DFT results

Cs₃Y(PO₄)₂ (space group P2₁, No. 4), V_O, 2a position with (x, y, z) = (0.43, 0.32, 0.99) by DD-RSH-CAM (remark: further charges may be stable) → trap level Et − Ev (2+/0) 4.86 eV, trap depth Ec − Et (2+/0) 3.95 eV
hafnium oxide (space group Pca2₁, No. 29), Zr_Hf-Zr_Hf associate by HSE06 → trap level Et − Ev (0/1-) 5.53 eV, trap depth Ec − Et (0/1-) 0.56 eV
PdSeO3 (space group C2/m), interstitial Pd by HSE06 → trap level Et − Ev (1+/0) 1.26 eV, trap depth Ec − Et (1+/0) 0.93 eV
Ba₂Bi₂O₅ (space group P2₁/c, No. 14), V_O, site multiplicity 4, Wyckoff letter e, coordinates 0.31 0.73 0.96 by HSE06 (remark: further charges may be stable) → trap level Et − Ev (2+/0) 2.02 eV, trap depth Ec − Et (2+/0) 0.99 eV
La₃AgSiS₇ (space group P6₃, No. 173), Si_S, on the 6c site with fractional coordinates (0.09, 0.26, 0.52) by r2SCAN with HSE06 band edges (remark: further charges may be stable) → trap level Et − Ev (1-/2-) 2.38 eV, trap depth Ec − Et (1-/2-) 0.42 eV
SrCaMgSbAs (space group Cmc2₁, No. 36), V_Ca by r2SCAN+rVV10 with HSE06 band edges (remark: further charges may be stable) → trap level Et − Ev (2+/1-) 0.12 eV, trap depth Ec − Et (2+/1-) 1.44 eV, trap level Et − Ev (1-/2-) 0.21 eV, trap depth Ec − Et (1-/2-) 1.35 eV
chalcopyrite CuBS₂, B_S by r2SCAN with HSE06 band edges (remark: further charges may be stable) → trap level Et − Ev (1-/3-) 2.49 eV, trap depth Ec − Et (1-/3-) 0.28 eV
CaAgBi (space group P63mc), interstitial H by r2SCAN+rVV10 with HSE06 band edges → trap level Et − Ev (0/1-) 0.00 eV, trap depth Ec − Et (0/1-) 0.12 eV